Simulation summary

compound  space group  functional  net magnetic moment μ [μB/atom]
rhombohedral Pb₂CdWO₆  #146  HSE06  0.00
Rb2Ti2O5  C2/m  r2SCAN+rVV10  0.00
Ga4SiP2S  I-4  r2SCAN  0.00
triclinic WMo₂Te₂O₁₅  #1  HSE06  0.00